Computed values

tetragonal rutile SnO₂, Sn-site Os, charge +1, spin 3/2, about D2h symmetry, nucleus: Sn with 6 O at 2.05 to 2.12 Å, 3.72 Å from the atom with the most spin, mean of 4 alike / DD-PBE0 on HSE06 geometries / site spin magnetisation (Voronoi-cell integration) 0.003 electrons